First-principles data

Calculations on Cd2 O3 Zn1 (Cc, monoclinic) (pressure: 5 GPa) with r2SCAN50 yield a calculated band gap of 4.41 eV.
Calculations on yttrium platinum borocarbide (I4/mmm, tetragonal) with r²SCAN yield a volume of 12.8 Å³ per atom.